* cyclo[CCCHCH(O)CHCH]_ad → CCHCH(O)CHCHC_ad on the (10-15) surface of Ru: harmonic transition-state theory on RPBE//rev-vdW-DF2 log10 kf(200 °C) in s⁻¹ 4.7, log10 kf(300 °C) in s⁻¹ 6.2, log10 kf(400 °C) in s⁻¹ 7.3, common logarithm of the rate constant of the back reaction in s⁻¹ at 300 °C 4.9
* the reaction CH3CH2OH* → CH3CHOH* + H* on Mo(110) precovered with 5.3 Br per nm², 1.12 nm² cell: harmonic transition-state theory on RPBE//rev-vdW-DF2 (remark: the layer rearranges into a higher form than its reference, and a lower one may exist; the barrier may be too high, as the path starts above the reactants' lowest state) log10 kf(200 °C) in s⁻¹ -0.5, log10 kf(300 °C) in s⁻¹ 1.6, log10 kf(400 °C) in s⁻¹ 3.1, log10 of the reverse reaction rate per site in s⁻¹ at unit coverages and 300 °C 6.8
* bond scission in adsorbed CNH yielding CN* + H* on the Si/Ti-terminated (131) plane of the C54 polymorph of TiSi2 (Miller indices for a < b < c): harmonic transition-state theory on r²SCAN+rVV10//rev-vdW-DF2 (remark: the same calculation in rev-vdW-DF2 missed its lab check on barriers) log10 kf(200 °C) in s⁻¹ 4.0, log10 kf(300 °C) in s⁻¹ 5.7, log10 kf(400 °C) in s⁻¹ 6.8, log10 of the reverse reaction rate per site in s⁻¹ at unit coverages and 300 °C 4.5
* the reaction Rh(CH2CHCHCH2)(Cp)* + O* → Rh(Cp)* + CH2CHCHCH2O* on Rh(111): harmonic transition-state theory on optB88-vdW//rev-vdW-DF2 (remark: the same calculation in rev-vdW-DF2 missed its lab check on barriers; DFT didn't follow the whole path) log10 of the forward rate constant in s⁻¹ at 200 °C, per site at unit coverages -10.0, log10 of the forward rate constant in s⁻¹ at 300 °C, per site at unit coverages -6.1, log10 of the forward rate constant in s⁻¹ at 400 °C, per site at unit coverages -3.3, log10 of the reverse reaction rate per site in s⁻¹ at unit coverages and 300 °C -5.8
* the reaction cyclo[C(CH3)(O)CHCHCHCH]* → (MeCp)* + O* on Ir(211): harmonic transition-state theory on r²SCAN+rVV10//rev-vdW-DF2 (remark: the same calculation in rev-vdW-DF2 missed its lab check on barriers) log10 kf(200 °C) in s⁻¹ 1.3, log10 kf(300 °C) in s⁻¹ 3.4, log10 kf(400 °C) in s⁻¹ 4.9, log10 of the reverse reaction rate per site in s⁻¹ at unit coverages and 300 °C -5.7
* elementary step Al(N(CH3)2)2* + TiCl4* → Al(N(CH3)2)2Cl* + TiCl3* on γ-TiAl(110) with Al termination: harmonic transition-state theory on r²SCAN+rVV10//rev-vdW-DF2 (remark: the same calculation in rev-vdW-DF2 missed its lab check on barriers; the energy of spin polarization is rev-vdW-DF2's; the program warned about an electronic state; close to its periodic image, so may depend on the cell's size; a lower minimum lies just before the saddle; the slab's lower magnetic state isn't used) log10 of the forward rate constant in s⁻¹ at 200 °C, per site at unit coverages 7.5, log10 of the forward rate constant in s⁻¹ at 300 °C, per site at unit coverages 8.5, log10 of the forward rate constant in s⁻¹ at 400 °C, per site at unit coverages 9.2
* the reaction Al(CH3CH(CH2)CH3)2Cl* → Al(CH3CH(CH2)CH3)2* + Cl* on Al/Ir-terminated IrAl(110): harmonic transition-state theory on RPBE//rev-vdW-DF2 (remark: an adsorbate has partly split; the saddle has no imaginary mode on a rigid slab; the saddle is mainly another motion than the bond's breaking) log10 kf(200 °C) in s⁻¹ 10.5, log10 kf(300 °C) in s⁻¹ 10.8, log10 kf(400 °C) in s⁻¹ 11.1